{"compound": "ordered In0.75Al0.25As", "space_group": "Cm, monoclinic", "system": "Ti atom occupying an Al lattice site (TiAl) (site 2 of 2), 1 in 6", "method": "r2SCAN", "net magnetic moment of the simulation cell (spin only) [Bohr magnetons]": 1, "largest single-site spin moment (m_max) [Bohr magnetons]": 0.879}